DFT results

The reaction O-H* + SnMe(NMe2)3 → O-SnMe(NMe2)2* + HNMe2 (first ligand exchange) on α-cristobalite SiO₂(101) slab with 4.9 single Si–OH groups per square nanometer of surface (simulation cell of area 1.63 nm²) was studied in RPBE//r2SCAN+rVV10 (remark: r2SCAN+rVV10 missed its lab check on barriers; a barrierless path may exist), where its ΔE‡ relative to the adsorbed reactants equals 0.27 eV, its E(TS) − E(separated reactants) equals 0.04 eV, its backward activation energy from the adsorbed product complex equals 0.36 eV and its overall energy barrier including desorption (largest rise from any state to a subsequent one) equals 0.27 eV.
Within PBEsol on r2SCAN geometries, Fe substituting for Ir (FeIr) in iridium dioxide (P4₂/mnm) (remark: not checked against measurements) is found to have a Fe impurity formation energy, referenced to bulk Fe and bulk Ir of -1.01 eV.
A Mg–Mg defect pair (MgSi–MgSi) in 4H-silicon carbide (P6₃mc) (4H polytype, -1 charge state, spin-3/2, Si_h and Si_k sites, roughly C1 symmetry) was studied in DD-PBE0 on HSE06 geometries, where its combined contribution of all carbon atoms to the net spin magnetisation equals 2.71 electrons, its combined contribution of all magnesium atoms to the net spin magnetisation equals 0.16 electrons and its combined contribution of all silicon atoms to the net spin magnetisation equals 0.12 electrons.
Within PBEsol ΔSCF on r2SCAN+rVV10 geometries, a C atom (in C2H6GaO; bonded to 2 H, C and Ga) of the adsorbed product of the step O-GaEt2* + H2O → O-GaEt(OH)* + C2H6 (earlier: GaEt3 binds at O-H and loses Et as C2H6) on hydroxylated rutile SnO₂(110), 4.7 OH_t and 4.7 OH_b per nm² (adsorbate coverage of 0.78 per nm²) (remark: its lab check passed, but had no case like this; the product may have lower forms) is found to have a C 1s BE (vs. E_vac of the adsorbate-free surface, one-point calibration to experiment) of 289.35 eV.
Randomly located zirconium vacancy defects (V_Zr) in dizirconium silicide (I4/mcm) (6.2 per 100 lattice sites, i.e. 9% of the Zr sublattice, ferromagnetic initialization) was studied in LDA on PBEsol geometries (remark: from only one cell; not fully relaxed; relaxed without spin), where its density of states at the Fermi level equals 0.81 states/(eV atom).
Interstitial Zn diffusion in rock-salt magnesia (path: the lowest for long-range travel, charge 0) was studied in r²SCAN (remark: not checked against measurements), where its lowest eigenvalue of the saddle-point elastic dipole tensor relative to the orientation-averaged ground state (positive for lattice expansion) equals -5.1 eV, its middle principal value of the elastic dipole difference between the transition state and the orientational average of the ground state, positive for expansion equals 0.2 eV and its highest principal value of the activation elastic dipole tensor (saddle point minus orientation-averaged ground state, positive for expansion) equals 15.9 eV.
Within transition-state theory on r2SCAN+rVV10, isolated Al(ads) at step B (triangular microfacet) of Mg(0001) (remark: this method missed its lab check on barriers; the adatom is metastable, as it's lower once it enters or rearranges the surface; the prefactor is assumed, and may be tenfold off; only a scale, as the barrier is under 3 kT) is found to have a step-down rate per path via exchange with a step-edge atom at 25 °C of 1.8e+12 s⁻¹, a step-down rate per path via exchange with a step-edge atom at 100 °C of 1.9e+12 s⁻¹, a step-down rate per path via exchange with a step-edge atom at 250 °C of 1.9e+12 s⁻¹ and a step-down rate per path via exchange with a step-edge atom at 400 °C of 1.9e+12 s⁻¹.
Within PBEsol on HSE06 geometries, an N vacancy (charge 0; spin moment 1 μB; 5.1 Å into the amorphous Si3N4 from the interface at the Ga face (0001) of GaN; nearest its centre are Si at 1.4 Å, Si at 2.0 Å and N at 2.7 Å) in a stack of Si3N4 on the polar faces of GaN (remark: atoms' shifts narrowly missed their lab check; one small model of the interface; includes a wider rearrangement of the stack; atoms move off their sites; a lower structure may be missing) is found to have a defect-induced Si 2p core-level binding-energy shift without final-state effects, for an individual atom 1.4 Å from the defect centre of -0.91 eV, a defect-induced Si 2p core-level binding-energy shift without final-state effects, for an individual atom 2.0 Å from the defect centre of -1.17 eV, a defect-induced N 1s core-level binding-energy shift without final-state effects, for an individual atom 2.7 Å from the defect centre of -0.44 eV, an initial-state N 1s core-electron binding energy shift (ΔCEBE) induced by the defect on one atom lying 2.8 Å from its centre, the lower in value of 2 classes at that radius of -1.51 eV, a defect-induced N 1s core-level binding energy shift (initial-state approximation, single atom at 2.8 Å from the defect centre, higher-valued of 2 groups there) of -0.12 eV and a defect-induced N 1s core-level binding-energy shift without final-state effects, for an individual atom 2.9 Å from the defect centre of -0.15 eV.
HCO on PF₃-precovered Mo(110) (3.6 PF₃/nm²) (A = 1.12 nm²) was studied in rev-vdW-DF2, where its nearest surface Mo distance from adsorbate C equals 2.13 Å, its nearest surface Mo distance from adsorbate O equals 2.08 Å, its adsorbate C–H bond length equals 1.10 Å and its adsorbate C–O bond length equals 1.43 Å.
Within r2SCAN on r2SCAN+rVV10 geometries, the reaction Zr-O + NH3 → Zr-NH2 + H-O of one molecule with one Zr-O bond in amorphous ZrSiO4 (at one 2.19 Å bond picked as typical, with the attacked Zr bonded to 7 O, and the leaving O to 1 Si and 2 Zr at angles of 102° and 105° to the bond) (remark: barely checked against measurements; a learned potential made the glass; other bonds change too; probably about 0.2 eV too low, to judge by coupled cluster on molecules; the search is unsure in glasses with a metal; includes the molecule's move from another atom, where it may react more easily; leaves out any barrier to the bond's final parting) is found to have an E_TS − E(lowest state of the molecule beside the bond) of 1.59 eV.
Lu on Hf's site next to S on O's site in monoclinic HfO2 (P21/c) (charge +1, on the O site with 3 Hf at 2.04 to 2.14 Å, atom: Lu with 6 O at 2.09 to 2.28 Å and 1 S at 2.69 Å, part of the defect) was studied in PBEsol ΔSCF on r2SCAN geometries (remark: such values missed their lab check, which had only other elements), where its ΔE_B(Lu 4d) relative to Lu_Hf (q = -1) equals 0.81 eV.
Si on Al's site next to a vacancy of Al in wurtzite AlN (P63mc) (charge -1, spin 1/2, about C1 symmetry, nucleus: Al with 4 N at 1.86 to 1.89 Å, 1.88 Å from the atom with the most spin) was studied in HSE06 (remark: the isotropic part lacks core polarization), where its smallest-magnitude principal value of the ²⁷Al hyperfine tensor equals -23.2 MHz, its intermediate-magnitude principal value of the ²⁷Al hyperfine tensor equals -27.0 MHz and its largest-magnitude principal value of the ²⁷Al hyperfine tensor equals -27.5 MHz.
Within r2SCAN ΔSCF on r2SCAN+rVV10 geometries, a surface Ga atom (bonded to 3 As, and to N of the adsorbate; 0.2 Å below the adsorbate-free surface's top heavy atom) beside the adsorbed product of the step N2H4 → NHNH2* + H* (N2H4 dissociates at a bond to H) on bare GaAs(110) (coverage 0.74 per nm²) (remark: its lab check passed, but had no case like this; its calibration, in a metal, may not carry over; the product may have lower forms) is found to have a Ga 2p3/2 BE (vs. E_vac of the adsorbate-free surface, one-point calibration to experiment) of 1121.77 eV.
Bi on Zr's site in monoclinic ZrO2 (P21/c) (charge 0, spin 1/2, about C1 symmetry, nucleus: O with 3 Zr at 2.16 to 2.24 Å and 1 Bi at 2.27 Å, 2.27 Å from the atom with the most spin) was studied in HSE06 (remark: this charge is never the stable one), where its isotropic hyperfine parameter a for ¹⁷O equals -58.3 MHz, its A_dip(¹⁷O) (A∥ = A_iso + 2A_dip) equals -23.0 MHz, its ¹⁷O quadrupole coupling constant equals -2.54 MHz, its η equals 0.23, its net spin within the atom's Voronoi cell equals 0.138 electrons and its s contribution to the site's PAW-sphere spin magnetisation equals 0.008 electrons.
A Ga atom (bonded to 5 O; 3.48 Å from the defect) at an O vacancy (charge +2; the missing O was bonded to 3 Ga; nearest metals Ga at 1.9 Å, Ga at 2.1 Å, Ga at 2.4 Å, Ga at 3.5 Å and Ga at 3.5 Å) in amorphous Ga2O3 was studied in r²SCAN (remark: not checked against measurements; a learned potential made the glass; without the cell's charged background, about 0.2 eV higher per unit of positive charge; with the core hole its sign may differ), where its Ga 1s XPS binding energy shift (initial-state approximation) referenced to the mean of all Ga sites in the defect-free film equals -0.13 eV and its ΔE_B(Ga 1s, initial state) with respect to the same site in the defect-free cell equals 0.26 eV.
Within r2SCAN+rVV10, isolated Sn(ads) at step B (triangular microfacet) of Ag(111) (remark: the adatom is metastable, as it's lower once it enters or rearranges the surface) is found to have an E_step − E_terrace (adatom at the lower step edge) of -0.704 eV.